rhombohedral Mg8N4H3F [R-3m, rhombohedral] was studied in HSE06 (remark: doubtful: the cell and its end members may not have kept one structure), where its energy of mixing from Mg2NF and Mg2NH in the Fd-3m structure equals 3.775 meV/atom. rhombohedral Mg8N4HF3 [R-3m, rhombohedral] was studied in HSE06 (remark: doubtful: the cell and its end members may not have kept one structure), where its energy of mixing from Mg2NF and Mg2NH in the Fd-3m structure equals 2.776 meV/atom. Within LDA (VWN), Mg4N2HF [Imma] (remark: doubtful: it includes the strain energy of another functional's geometry) is found to have an energy of mixing from Mg2NF and Mg2NH in the Fd-3m structure of 4.501 meV/atom.